With PBE+D3(BJ), we obtain for InGaSe2 in Cm a harmonic mean of the directional hole effective masses of 0.130 m_e.
With GGA-PBE, we obtain for Ba$_{3}$CaTi$_{4}$O$_{12}$ in Im$\bar{3}$m, #229 (remark: doubtful) a harmonic mean of the directional hole effective masses of 1.162 m_e.